{"compound": "amorphous InGaZnO_x (In/Ga/Zn molar ratio 1/3/6)", "system": "H atom (neighbours Ga at 1.60 Å (which has 3 O), Zn at 1.78 Å (3 O); nearest O at 2.52 and 2.63 Å) at an O vacancy holding two H (charge +2; as one H on metal and a hydroxyl; the missing O was bonded to 1 Ga and 3 Zn; nearest metals Ga at 1.7 Å, Zn at 2.0 Å, Zn at 2.1 Å, Zn at 2.4 Å and Ga at 3.3 Å)", "method": "HSE06 on r²SCAN geometries", "remark": "such values missed their lab check, which had only other elements; a learned potential made the glass; includes a lasting rearrangement of the glass", "quadrupole coupling C_Q of ²H [MHz]": 0.080, "field-gradient asymmetry η": 0.27}
{"compound": "NiSi", "space_group": "Pnma", "system": "substitutional Fe on the Ni site", "method": "RPBE on r²SCAN geometries", "remark": "not checked against measurements", "solution energy (against bulk Fe and bulk Ni) [eV]": 0.11}
{"compound": "dissociative electron ionisation of an isolated HfCl(OH)2 molecule into Hf(OH)2⁺, atomic chlorine and 2 outgoing electrons", "method": "ωB97M-V//ωB97X-D3(BJ)", "remark": "not checked against measurements", "thermochemical threshold energy at 0 K [eV]": 11.70}
{"compound": "perovskite SrSnO3", "system": "(001) film at -2% biaxial strain, space group P21/m", "method": "DD-PBE0 on r²SCAN+rVV10 geometries", "remark": "not checked against measurements", "calculated band gap [eV]": 4.41}
{"compound": "gas-phase dissociative ionization e⁻ + ReO(NMe2) → Re(NMe2) + O⁺ + 2 e⁻", "method": "PBE0-D3(BJ)//ωB97X-D3(BJ)", "remark": "not checked against measurements", "thermochemical threshold energy at 0 K [eV]": 20.71}
{"compound": "a-Al2O3 functionalized with OH at 7.2 groups/nm²", "system": "N atom (in C12H31N4W; bonded to 2 C and W; accepting an H bond from O) of reacted W(NtBu)2(NMe2)2 (turned into C12H31N4W (with H from the slab, on O)), adsorbate coverage of 0.45 per nm²", "method": "PBEsol ΔSCF on r²SCAN+rVV10 geometries", "remark": "not checked against measurements; one small patch, and a learned potential made the glass; the surface is metastable, as it has a lower form; other products may be lower", "core-level N 1s binding-energy shift (relative to N bonded to 2 C and W in gaseous W(NtBu)2(NMe2)2) [eV]": 0.12}
{"compound": "an intermediate of the gas-phase ligand exchange Rh(acac)(cod) + Al(CH3)3 → Rh(CH3)(cod) + Al(acac)(CH3)2", "system": "singlet, with both the old and the new bonds; acac: acetylacetonate, cod: 1,5-cyclooctadiene", "method": "ωB97X-D3(BJ)", "Al-O distance (bond that the reaction forms) [Å]": 1.85, "Al-O Mayer bond order (bond that the reaction forms)": 0.66}
{"compound": "reaction Ru(EtCp)(dmpd)* → Ru(CH3C(CH)CHC(CH2)CH3)(EtCp)* + H* on Ru(0001) precovered with 3.8 NH per nm²", "system": "1.59 nm² cell, dmpd: 2,4-dimethylpentadienyl", "method": "rev-vdW-DF2", "remark": "this method missed its lab check on clean surfaces' barriers", "activation barrier from the adsorbed reactant [eV]": 0.65, "energy of the transition state less that on the clean surface, both relative to the gas [eV]": 0.86}
{"compound": "reaction Zr(N(CH3)2)3* → Zr(N(CH3)2)2* + N(CH3)2* on Si-terminated ZrSi2(021) (axes c < a < b)", "method": "RPBE//rev-vdW-DF2", "remark": "this method puts whole depositions too far uphill", "reaction energy (each species adsorbed separately) [eV]": -0.57}
{"compound": "gaseous Ga(CH2tBu)Cl2", "system": "name: dichloro(neopentyl)gallium", "method": "ωB97M-V//ωB97X-D3(BJ)", "change in the cation's energy on relaxing from the neutral's geometry [eV]": -0.80}
{"compound": "the fourth intermediate in the aqueous cleavage of the Si-N bond of Si(NH2)3-NHSi(CH3)3 (a cluster model of SiCN) by HF with H3O⁺", "system": "3 further explicit waters, etchant at 1 mol/L, its parts already together, associative path; at this point: adduct", "method": "B3LYP-D4/C-PCM", "Si-N distance (bond to the leaving group) [Å]": 1.943}
{"compound": "N on O's site in amorphous In-Ga-Zn oxide (In:Ga:Zn = 3:1:1)", "system": "at an O site originally bonded to Ga at 1.85 Å, Ga at 1.95 Å, In at 2.16 Å, Fermi level at the conduction band minimum, against ½N2 and ½O2", "method": "DD-PBE0", "remark": "a learned potential made the glass; not checked against measurements, and a related check on crystals missed; one site in one model", "formation energy (charge +1) [eV]": 4.60, "formation energy (charge -1) [eV]": 4.20}